First-principles data

Task: estimate the rVV10 result for YClBr2 (space group C2/m) (remark: doubtful).
Answer: electron effective mass 1.20 electron masses

Task: estimate the HSEsol result for the (100) facet of β-TaNO (space group P2_1/c) (14.7 Å film).
Answer: ionization energy 7.6 eV

Task: estimate the PBEsol result for the (110) surface of Y5ScCu4 (space group P4/mmm) (4.8 Å film).
Answer: surface energy 1.1 J/m²

Q: What does SCAN+rVV10 give for the (11-20) surface of AlBN2 (space group R3m) (4.3 Å film)?
A: The electron affinity is 3.5 eV.

Q: What does r2SCAN give for S on the As site in Ga6P4AsSb (space group Pm) (1 in 4) (remark: doubtful)?
A: The substitution energy is 0.4 eV.

Task: estimate the r2SCAN+rVV10 result for Au on the Nb site in Nb3In (space group Pm-3n) (1 in 24).
Answer: density of states within about 0.4 eV of the Fermi level 1.014 states/eV per atom

Q: What does r2SCAN give for the (11-20) facet of Ti4InC2P (space group P-6m2) (4.7 Å film)?
A: The mean distance to the nearest neighbour is 2.200 Å, the distance between the film's outermost nuclei is 3.765 Å and the shortest distance between two atoms is 1.980 Å.

Q: What does HSE06 give for a 2D sheet of CoFCl (space group P2_1/m) (1 layer)?
A: The magnetic moment is 1.0 μB per atom.

Task: estimate the HSE12s result for the (010) surface of CaLaAgTe3 (space group P21/m) (8.7 Å film).
Answer: calculated band gap 1.7 eV

Task: estimate the r2SCAN result for neutral H at an interstitial site in Ir3Ni7 (space group C2/m) (30-atom cell, Ir-rich).
Answer: formation energy 0.3 eV

Q: What does PBE0-1/3 give for CdHg3Se3S (space group R3m)?
A: The calculated band gap is 1.5 eV.

Task: estimate the r2SCAN result for a neutral O vacancy (site 1 of 2) in NiBi2O6 (space group Pnnm) (36-atom cell).
Answer: density of states within about 0.4 eV of the Fermi level 0.201 states/eV per atom

Q: What does HSE12 give for the (10-10) facet of Sc6RuGa2 (space group P-62m) (13.2 Å film)?
A: The density of states within about 0.2 eV of the Fermi level is 0.614 states/eV per atom.

Task: estimate the rev-vdW-DF2 result for Pb substituting for As (4-fold site) in Ca2TiRh4As3 (space group P-4m2) (1 in 9) (remark: doubtful: it includes the strain energy of another functional's geometry).
Answer: substitution energy 1.9 eV

Q: What does PBEsol give for neutral Te on the Se site (next to 1 Mg and 3 Zn) in MgZn3Se3Te (space group P3m1) (32-atom cell, from the pure elements)?
A: The formation energy is 0.6 eV.

Task: estimate the HSE06 result for Mo on the Nb site in Nb3Te4 (space group P6_3/m) (1 in 12).
Answer: substitution energy 0.8 eV

Task: estimate the HISS result for the (010) facet of MgCoAs (space group Pnma) (7.9 Å film) (remark: doubtful).
Answer: electron affinity 4.2 eV

Task: estimate the PBEsol result for the (11-20) facet of CoPd2Ni (space group R3m) (5.3 Å film).
Answer: work function 4.7 eV

Q: What does LDA give for a (11-20) thin film of ScCuO2 (about 10 Å thick)?
A: The electron affinity is 2.4 eV.

Q: What does PBEsol give for the (110) facet of CrMnIrSi (space group F-43m) (8.2 Å film) (remark: doubtful)?
A: The magnetic moment is 0.3 μB per atom.

Q: What does r2SCAN give for As on the Se site (site 1 of 5) in a sheet of Ga8Te3Se5 (20% As)?
A: The calculated widest gap near the Fermi level is 1.317 eV and the calculated gap between filled and empty levels is 0.000 eV.

Task: estimate the r2SCAN-L result for NiAs-type AlAs (space group P6_3/mmc).
Answer: density of states within about 0.4 eV of the Fermi level 0.209 states/eV per atom

Task: estimate the rVV10 result for the (110) facet of Ca2MgPAs (space group Cmc2_1) (12.2 Å film).
Answer: electron affinity 2.6 eV

Task: estimate the GAM result for the (10-10) surface of Ca2Ag (space group P-62m) (21.2 Å film).
Answer: work function 2.7 eV